We ran the study of a defect in HSE06 (with r2SCAN's lattice and size correction) on substitutional Mg on the Li site in orthorhombic Dy1 F2 Li1 O1 (Cmcm, orthorhombic) (remark: 4f levels left out) and found that its EC − ED of the dopant (HSE06) is 1.30 eV, its defect acceptor charge transition level (CTL) relative to EV from the HSE06 hybrid functional is 5.58 eV and its deepest defect transition level measured from the nearer of the VBM and CBM (HSE06) is 1.30 eV. We ran the study of a defect in HSE06 (with r2SCAN's lattice and size correction) on Mg on Li's site in LiAlO2 (I-42d) and found that its EC − ED of the dopant (HSE06) is 0.13 eV.